Computed values

Within r²SCAN+rVV10, beta-beryllium oxide ((110) biaxial strain, ε = -1%) is found to have an energy relative to the unstrained cell of 2.665 meV/atom and a mean in-plane stress, positive in tension of -5.163 GPa.

Within Hartree-Fock, ordered Cd$_{0.25}$Zn$_{0.75}$O [R3m] (-2.4% biaxial strain in (11$\bar{2}$0), no Poisson relaxation) is found to have an energy relative to the unstrained cell of 15.97 meV/atom and a mean in-plane stress, positive in tension of -8.370 GPa.

Within PET-OMAD-S (machine-learned potential), In$_2$NAs [P$\bar{4}$m2] ((001) biaxial strain, ε = -1.6%) is found to have an energy relative to the unstrained cell of 3.198 meV/atom and a mean in-plane stress, positive in tension of -1.142 GPa.

Within PET-MAD-S 1.6 (machine-learned potential), Zr$_3$N$_2$ (zirconium nitride) [R$\bar{3}$m] (uniaxial [1$\bar{1}$00] strain of +2.4%) is found to have an energy relative to the unstrained cell of 6.389 meV/atom and a uniaxial stress, positive in tension of 5.696 GPa.